Simulation summary

SevenNet-0 (machine-learned potential) gives the point defect V_Zn (q = 0) (site 3 of 3) in ordered Cd0.5Zn0.5O in No. 8 (36-atom supercell, elemental reference states) a defect formation energy of 4.71 eV.
DFT (LDA) gives the point defect V_Ta (q = 0) in ordered Ta0.5Nb0.5Ru3 in No. 12 (32-atom supercell, elemental reference states) a defect formation energy of 4.14 eV.